Calculated properties

We ran r²SCAN+rVV10 on Be (10-11) with a CoSn2 (110) overlayer and found that its work per unit area to separate the interface into two free surfaces is 1.90 J/m², its minimum distance across the interface d_min is 2.16 Å and its work function of CoSn2 minus that of Be is -0.672 eV.
We ran r²SCAN+rVV10 on cubic ZnS (111)B with a CaF2 (111) overlayer, coincidence cell 3 and found that its work per unit area to separate the interface into two free surfaces is 0.615 J/m², its minimum distance across the interface d_min is 1.92 Å and its interfacial dipole is -0.114 eV.
We ran r²SCAN+rVV10 on InP (111)B with a CaBr2 (100) overlayer and found that its work per unit area to separate the interface into two free surfaces is 0.551 J/m², its minimum distance across the interface d_min is 2.76 Å and its interfacial dipole is -0.0807 eV.
When Cu2S (101) with a SrTiO3 (100) overlayer is calculated with r²SCAN+rVV10, the work per unit area to separate the interface into two free surfaces is 0.764 J/m², the minimum distance across the interface d_min is 1.88 Å and the interfacial dipole is -1.83 eV.
When WP2 (010) with a Li (100) overlayer is calculated with r²SCAN+rVV10, the work per unit area to separate the interface into two free surfaces is 1.99 J/m², the minimum distance across the interface d_min is 2.25 Å and the work function of Li minus that of WP2 is -1.99 eV.
We ran r²SCAN+rVV10 on CuGaSe2 (101) with a Rb2Te (110) overlayer and found that its work per unit area to separate the interface into two free surfaces is 0.585 J/m², its minimum distance across the interface d_min is 2.63 Å and its interfacial dipole is -2.54 eV.
We ran r²SCAN+rVV10 on AlInAs2 (001) [zincblende (100)] with a MgO (100) overlayer and found that its work per unit area to separate the interface into two free surfaces is 0.650 J/m², its minimum distance across the interface d_min is 2.30 Å and its interfacial dipole is -1.32 eV.
When La2O2Se (01-11) with an YP (100) overlayer is calculated with r²SCAN+rVV10 (remark: this method failed a lab check: work of separation), the work per unit area to separate the interface into two free surfaces is 1.26 J/m².
We ran r²SCAN+rVV10 on Ag (110) with an AuSn (10-11) overlayer, coincidence cell 4 and found that its work per unit area to separate the interface into two free surfaces is 1.97 J/m², its minimum distance across the interface d_min is 2.73 Å and its work function of AuSn minus that of Ag is 0.418 eV.
We ran r²SCAN+rVV10 on Si (110) with a SrMnO3 (110) overlayer, coincidence cell 2 and found that its work per unit area to separate the interface into two free surfaces is 3.35 J/m², its minimum distance across the interface d_min is 1.64 Å and its interfacial dipole is 0.203 eV.
When BaZrN2 (001) with a Na3OCl (100) overlayer is calculated with r²SCAN+rVV10, the work per unit area to separate the interface into two free surfaces is 0.822 J/m², the minimum distance across the interface d_min is 2.39 Å and the interfacial dipole is 0.649 eV.
We ran r²SCAN+rVV10 on InGaAs2 (100) [zincblende (110)] with a ScB12 (110) overlayer (remark: this method failed a lab check: work of separation) and found that its work per unit area to separate the interface into two free surfaces is 2.03 J/m².